[r2SCAN molecular dynamics] indium phosphide InP [F-43m], primary knock-on phosphorus atom, 144-atom simulation box at 0 K, one trajectory at recoil energy 15.7 eV, 4 bonded In neighbours, knock-on along [0.17 -1 0.01] at 48° to the direction towards one of them, In atom 4.6 Å forward along the recoil axis and 1.7 Å off it: displacement of the primary knock-on atom from its lattice site at 435.08 fs = 5.09 Å, displacement of the primary knock-on atom from its lattice site at 653.93 fs = 5.19 Å, displacement of the primary knock-on atom from its lattice site at 977.42 fs = 3.60 Å
[DFT (PBEsol)] amorphous Ru65Nb35 (a-Ru65Nb35), structure obtained by quenching the liquid (remark: a learned potential made the glass): DOS at the Fermi level = 0.92 states/(eV atom)
[DFT (PBEsol)] α-cristobalite SiO2(101) surface with 4.9 single silanol groups per nm², band of the rock of CH3 bonded to Si (the highest in wavenumber of 3 such; 3 modes per cell) at the reacting site before the step O-SiMe3* + AlMe2(OiPr) → O-AlMe(OiPr)* + SiMe4 (earlier: SiMe3(NMe2) binds at O-H and loses NMe2 as HNMe2), cell area 1.6 nm² (remark: such values missed their lab check in r2SCAN+rVV10): intensity-weighted harmonic frequency ΣI_iω_i/ΣI_i = 831 1/cm
[HSE06 on r2SCAN geometries] indium gallium oxide (amorphous, 3 In per 1 Ga), In atom (bonded to 5 O at 2.07 to 2.26 Å) (the lower in coupling of 2 such), defect-free, melt-quenched sample 8 (remark: such values missed their lab check, which had only other elements; a learned potential made the glass): QCC C_Q for In-115 = -210 MHz
[RPBE ΔSCF on r2SCAN+rVV10 geometries] uncovered (111) face of copper, C atom (bonded to 2 H, O and C; one of 3 alike) of intact adsorbed (3-aminopropyl)triethoxysilane, θ = 0.67 nm⁻² (remark: not checked against measurements): core-level C 1s binding-energy shift (relative to C bonded to 2 H, O and C in gaseous APTES, after adding the adsorbate-free surface's work function) = -0.98 eV
[r2SCAN+rVV10] OH-terminated Si(111) (one OH per surface Si atom), band of the antisymmetric C-H stretch of CH3 bonded to Si (6 modes per cell) at the reacting site after the step O-H* + SiMe3(NMe2) → O-SiMe3* + HNMe2, cell area 1.2 nm² (remark: an idealized termination; the product may have lower forms): average length of the stretching bonds = 1.094 Å, Cartesian interatomic force constant along the bond = 30.1 eV/Å²
[HSE06 ΔSCF on r2SCAN+rVV10 geometries] monoclinic HfO2(-111) hydroxylated to 2.3 bridged and 2.3 terminal OH groups/nm², surface O atom (bonded to 3 Hf, and to C of the adsorbate; 1.0 Å below the adsorbate-free surface's top heavy atom) beside intact adsorbed COS, θ = 0.76 nm⁻² (remark: its lab check passed, but had no case like this; at best metastable, as a reacted form is lower): O 1s binding energy (referenced to the vacuum level of the adsorbate-free surface, calibrated to one measured line) = 537.46 eV, O 1s BE shift from the substrate signal = 2.26 eV
[r2SCAN meta-GGA] tantalum carbide TaC [Fm-3m], bismuth on the tantalum site (remark: not checked against measurements): defect formation energy of dissolved Bi, chemical potentials fixed by bulk Bi and bulk Ta = 8.03 eV
[HSE06-D3//r2SCAN+rVV10] pyrrole adsorbed on bare monoclinic ZrO2(-111), coverage 0.75 × 10¹⁴ cm⁻², molecular state: adsorption energy, defined as E(adsorbate/surface) − E(surface) − E(free adsorbate) = -1.32 eV
[DD-RSH-CAM] Al7BN8 [Cm], Bi on B's site, an ordered alloy (remark: spin-orbit coupling matters here, and is left out): charge-state transition level (+/2+) referenced to the VBM = 2.08 eV, charge-state transition level (+/2+) under the CBM = 3.81 eV, charge-state transition level (0/+) referenced to the VBM = 2.59 eV, charge-state transition level (0/+) under the CBM = 3.30 eV, charge-state transition level (2−/0) referenced to the VBM = 4.66 eV, charge-state transition level (2−/0) under the CBM = 1.24 eV
[r2SCAN+rVV10] ZnSnO3 (amorphous), reaction Zn-O + H2 → Zn-H + H-O of one molecule with one Zn-O bond, at the TS, representative 1.99 Å Zn–O bond, attacked Zn with 4 O neighbours, leaving O with 4 Zn neighbours at 90°, 109°, 113° to the bond (remark: a learned potential made the glass; other bonds change too; reducing the cations instead may be far more favourable; a higher saddle may lie on the way): Bader atomic charge Q of the attacked zinc centre = 1.27 e, Bader effective charge of the departing O atom = -1.20 e, Bader charge q of the attacking H from the incoming molecule = -0.26 e, Bader charge on the transferred H atom = 0.30 e
[LAK on r2SCAN geometries] amorphous Ga2O3, Ga atom (with a share of the trapped electrons; neighbours O at 1.88, 1.90, 2.06 and 2.08 Å; nearest metal Ga at 2.41 Å; 3.46 Å from the defect) at interstitial H (charge -1; as a hydroxyl; nearest metals Ga at 2.4 Å, Ga at 2.6 Å, Ga at 2.6 Å, Ga at 2.7 Å and Ga at 2.8 Å) (remark: such values missed their lab check; a learned potential made the glass; metals trap two of the electrons; includes a lasting rearrangement of the glass): ⁷¹Ga NMR quadrupolar coupling parameter C_Q = -26.6 MHz, EFG asymmetry parameter η = 0.57
[r2SCAN+rVV10//rev-vdW-DF2] the reaction SiI2OCH(CH3)2* → CH3CH(CH3)O* + SiI2* on Si/Ti-terminated C54-TiSi2(131) (axes a < b < c) (remark: not checked against measurements): reaction energy for separately adsorbed reactants and products = -0.09 eV
[TASK] C_O-H complex near the a-HfO2/a-InGa3Zn2O8 interface, within non-crystalline InGa3Zn2O8, 1.9 Å from interface no. 1 (remark: one site in one model; shallow levels aren't counted; the passivant doesn't stay bonded at the defect; includes a wider rearrangement of the stack): most stable defect charge state with the Fermi energy at the amorphous InGa3Zn2O8 valence-band edge = 7 e, q at E_F = E_CBM of amorphous InGa3Zn2O8 = -1 e
[r2SCAN-D4/SMD//B3LYP-D4] oxidation of the Si–Si bond in the silicon cluster model Si(SiH3)(OH)2-SiH3 by HO2⁻ in aqueous solution, with 6 extra water molecules treated explicitly, 1 mol L⁻¹ etchant, oxidation via a multistep mechanism (remark: this method missed its lab check): ΔG‡ at 25 °C (maximum rise in G from the reactants or any prior minimum) = 36.4 kJ mol⁻¹, log10 of the Eyring rate constant per bond (s⁻¹) at 25 °C and 1 M etchant = 6.4
[harmonic transition-state theory on RPBE//rev-vdW-DF2] the reaction Co(CO)4* → Co(CO)3* + CO* on Co/Si-terminated CoSi(100) precovered with 5.1 CH3 per nm², 1.17 nm² cell (remark: the barrier may be too low, as DFT didn't follow the whole path; no saddle was found on the path; may be too fast, as any rise to the separated fragments isn't counted): log₁₀ of the reaction probability per gas-surface collision at 300 °C, without blocking by the layer = -4.8
[r2SCAN+rVV10] HfO2:Ba,Mo (3.12 and 3.12 cat%, respectively) in the monoclinic P21/c phase, zero external stress, random alloy modelled by one Hf30BaMoO64 SQS (remark: not checked against measurements): bulk modulus (Voigt–Reuss–Hill average) = 167 GPa, shear modulus (Voigt–Reuss–Hill average) = 97 GPa
[r2SCAN on HSE06 geometries] wurtzite AlN [P63mc], Os on Al's site, charge 0, spin 1/2, about Cs symmetry: total aluminum spin population = 0.09 electrons, total nitrogen spin population = 0.28 electrons, total osmium spin population = 0.62 electrons
[r2SCAN+rVV10] bare Ir(111), band of the rock of CH3 bonded to C (mixed with the twist of CH2 bonded to C and Ir; the 3rd highest in wavenumber of 3 such; one mode per cell) at the reacting site after the step ZnEt* → Zn* + Et* (earlier: ZnEt2 dissociates at its bond to Et), 1.0 nm² cell (remark: not checked against measurements; noisy force constants; the product may have lower forms): infrared band strength per cell for out-of-plane polarisation = 0.0 km/mol
[ωB97M-V/C-PCM//B3LYP-D4] aqueous cleavage of the Si-F bond of Si(OSiH3)3-F (a cluster model of fluorinated SiO2) by OH⁻, 3 additional explicit water molecules, 1 M etchant, associative mechanism (remark: this method missed its lab check; rough, as its top isn't a saddle): ΔG‡ at 25 °C (maximum rise in G from the reactants or any prior minimum) = 39.3 kJ mol⁻¹, log10 of the Eyring rate constant per bond (s⁻¹) at 25 °C and 1 M etchant = 5.9
[r2SCAN meta-GGA] hexagonal La2O3 [P-3m1], hafnium on the lanthanum site neighboring hydrogen at an interstitial site, charge 0, on the O site with 4 La at 2.37 to 2.45 Å, atom: O with 4 La at 2.31 to 2.59 Å and 3 O at 2.86 to 2.87 Å, part of the defect: QTAIM atomic charge of O in the ground state = -1.36 e
[LAK ΔSCF on r2SCAN geometries] amorphous In-Ga-Zn oxide (In:Ga:Zn = 1:3:6), O atom (neighbours Zn at 1.89 Å (which has 4 O), Zn at 1.91 Å (4 O), Ga at 2.15 Å (4 O), In at 2.44 Å (4 O); 3.12 Å from the defect) at an O vacancy holding one H (charge -1; as H on metal; the missing O was bonded to 1 In, 1 Ga and 2 Zn; nearest metals Zn at 1.9 Å, Zn at 2.0 Å, Ga at 2.0 Å, In at 2.2 Å and Zn at 2.8 Å) (remark: not checked against measurements; a learned potential made the glass; it may ionize in a larger cell; metals trap two of the electrons, and in HSE06 such forms are almost never as stable as charge +1; without the cell's charged background, about 0.2 eV higher per unit of positive charge): O 1s binding energy relative to the average for oxygen in the defect-free film = -1.34 eV
[r2SCAN + T-matrix and Boltzmann transport] rock-salt MgO, zinc at an interstitial site, charge-neutral (remark: this method missed its lab check): lattice thermal conductivity at room temperature for a defect concentration of 1 × 10¹⁷ cm⁻³ = 53.7 W/(m K), κ_L at room temperature with 1 × 10¹⁸ defects/cm³ = 53.0 W/(m K), κ_ph (T = 300 K, n_def = 1 × 10¹⁹ cm⁻³) = 47.9 W/(m K), k_ph (300 K, defect conc. 1e20 cm⁻³) = 29.4 W/(m K), lattice thermal conductivity (LTC) with 1 × 10^21 defects/cm^3 at room temperature = 10.5 W/(m K)
[HSE06 hybrid DFT] vacant O site near the boundary between non-crystalline La2O3 and non-crystalline SiO2, distance to interface 2 = 0.1 Å, in a-SiO2, nearest neighbors 2 × La, 1 × Si (remark: one site in one model; a nearby site is lower; a lower state of another sort isn't counted; includes a wider rearrangement of the stack; not converged with the cell's size; this method missed its lab check): (+2/0) charge transition level above the a-La2O3 VBM = 3.15 eV, trap level (+2/0) below E_C of a-La2O3 = 1.57 eV, (+2/0) charge transition level above the a-SiO2 VBM = 5.32 eV, trap level (+2/0) below E_C of a-SiO2 = 2.15 eV